First-principles data

With DFT-HSE06, we obtain for Mg4ZrTiO8 [P-1] (remark: doubtful: it includes the strain energy of another functional's geometry) a ΔE_mix vs. C2/m Mg2ZrO4 and C2/m Mg2TiO4 of 9.015 meV per atom.